At the PBE level, sodium hydrogen fluoride (I4/m) shows a theoretical direct band gap of 6.44 eV.